Simulation summary

Within PBEsol, intermetallic Ni<sub>3</sub>Cu<sub>3</sub>Ga<sub>2</sub> (Pmmm, orthorhombic) (ε<sub>biax</sub> = -3% in the (010) plane) is found to have a volume per atom of 11.1 Å³ per atom.

ScBi2AlGaN5 (Cm) was studied in PBEsol, where its volume per atom equals 14.6 Å³ per atom.

MgCdSn2Sb4 (I-4) was studied in PET-OMAD-S (machine-learned potential), where its volume per atom equals 34.3 Å³ per atom.

intermetallic TiAu<sub>4</sub> (C2/m, monoclinic) was studied in PET-MAD-S 1.6 (machine-learned potential), where its volume per atom equals 17.4 Å³ per atom.

Zn<sub>7</sub>HgSe<sub>7</sub>Te (P3m1, trigonal) (uniaxially strained by +1% along [0001]) was studied in PET-OMat-S (machine-learned potential), where its volume per atom equals 25.3 Å³ per atom.

Ti<sub>2</sub>S<sub>3</sub>Te (P3m1, trigonal) (pressurized to 4 GPa) was studied in optB88-vdW, where its volume per atom equals 19.9 Å³ per atom.

HfSnO4 (C2/m) was studied in r2SCAN, where its volume per atom equals 14.2 Å³ per atom.

Ba<sub>2</sub>SnAsBi (Cmc2<sub>1</sub>, orthorhombic) was studied in PBEsol, where its volume per atom equals 36.3 Å³ per atom.